{"compound": "Hf₆Zr₂N(111) surface", "space_group": "Fm3̄m, No. 225", "system": "20.6 Å film", "method": "r2SCAN+SOC", "electronic DOS in a window of about ±0.2 eV centered on the Fermi energy [states/eV per atom]": 1.121}
{"compound": "ScRh₆Ga₅(010) surface", "space_group": "Cmmm, No. 65", "system": "6.4 Å film", "method": "HISS", "WF [eV]": 4.69}
{"compound": "M-type gadolinium tantalate(110) surface", "system": "4.8 Å film", "method": "PBEsol+SOC", "net magnetization [Bohr magnetons per atom]": 1.16}
{"compound": "neptunium nitride(001) surface", "space_group": "Fm3̄m, No. 225", "system": "14.4 Å film", "method": "PBEsol", "remark": "doubtful: differences from other cells or methods may come from unequal k-meshes, smearings or other settings", "largest local magnetic moment (spin contribution) [μ_B]": 2.708}
{"compound": "La₃Ni₂N₃P₂", "space_group": "I4/mmm, No. 139", "method": "r²SCAN", "calculated band gap E_g [eV]": 0.00}
{"compound": "YAgTeS", "space_group": "Cmm2", "method": "PBEsol", "ω_max(Γ) of the simulation cell [1/cm]": 300.3, "alloy formation enthalpy from the P4̄21m parent compounds YAgS₂ and YAgTe₂ [meV per atom]": 28.41}
{"compound": "TiNb₂Mo₃(010) surface", "space_group": "Amm2, No. 38", "system": "11.4 Å film", "method": "HSE06", "WF [eV]": 4.65}
{"compound": "Mg₁₂PdIn₃", "space_group": "P4/mmm, No. 123", "system": "neutral boron interstitial, 32-atom cell", "method": "PBEsol", "electronic DOS in a window of about ±0.4 eV centered on the Fermi energy [states/eV per atom]": 0.412}
{"compound": "MnFeAl₂", "space_group": "I4̄m2, No. 119", "system": "neutral antisite iron on the manganese sublattice, 36-atom cell", "method": "PBEsol+DMFT", "largest paramagnetic-state d-shell local moment at long times [μ_B]": 2.761, "maximum instantaneous local moment of a d shell [μ_B]": 3.097}
{"compound": "AuAg4Al", "space_group": "Cmmm", "system": "neutral Ag vacancy (site 1 of 2), 36-atom cell, from the pure elements", "method": "PET-OMat-S (machine-learned potential)", "defect formation energy [eV]": 0.62}
{"compound": "Si₇C", "space_group": "I4̄2m, No. 121", "system": "neutral silicon monovacancy (site 1 of 3), 32-atom cell, Si-rich", "method": "SOGGA", "defect formation energy [eV]": 3.29}
{"compound": "Fe₃Pt₂Ni(110) surface", "space_group": "P4/mmm, No. 123", "system": "11.2 Å film", "method": "HSE06", "net magnetization [Bohr magnetons per atom]": 1.93}
{"compound": "Ta₂NbW₄", "space_group": "Cm, No. 8", "system": "neutral antisite tungsten on the tantalum sublattice (14-fold site), 28-atom cell, from the pure elements", "method": "OFR2", "remark": "doubtful: it includes the strain energy of another functional's geometry", "defect formation energy [eV]": -0.13}
{"compound": "In₆Se₅S", "space_group": "P3m1, No. 156", "system": "cadmium dopant on an indium site (site 2 of 6), 1 in 18", "method": "SevenNet-0+D3(BJ) (machine-learned potential)", "substitution energy [eV]": 0.63}
{"compound": "VCoSi", "space_group": "P6̄2m, No. 189", "system": "neutral silicon monovacancy (next to 3 Co and 6 V), 27-atom cell, from the pure elements", "method": "mBEEF", "remark": "doubtful: it includes the strain energy of another functional's geometry", "defect formation energy [eV]": 3.50}
{"compound": "Mg₂NiCoSb₂", "space_group": "Ibam, No. 72", "method": "HSE06", "remark": "doubtful: it includes the strain energy of another functional's geometry", "E_form [eV per atom]": -0.39}